When Ti3Ir3GeSi2 [P-6] ((0001)-plane biaxial strain: -1%) is calculated with DFT-PBEsol, the calculated band gap is 0.00 eV. We ran DFT-r2SCAN on ZrGeSi4N8 [Pm] and found that its calculated band gap is 3.00 eV. We ran DFT-r2SCAN on NaC12 [P6/mmm] and found that its calculated band gap is 0.00 eV. When TaSi3C4 [P3m1] (+0.8% axial strain in the [11-20] direction) is calculated with DFT-PBEsol, the calculated band gap is 0.00 eV.